Simulation summary

cadmium telluride (F-43m), equitriaxial tensile stress state
functional: DFT-r2SCAN
d(Cd–Te) of the most stretched bond at mean linear strain ε = 0%: 2.838 Å
d(Cd–Te) of the most stretched bond at mean linear strain ε = 0.8%: 2.860 Å
d(Cd–Te) of the most stretched bond at mean linear strain ε = 2%: 2.895 Å
d(Cd–Te) of the most stretched bond at mean linear strain ε = 4%: 2.951 Å
d(Cd–Te) of the most stretched bond at mean linear strain ε = 6%: 3.008 Å
d(Cd–Te) of the most stretched bond at mean linear strain ε = 8%: 3.065 Å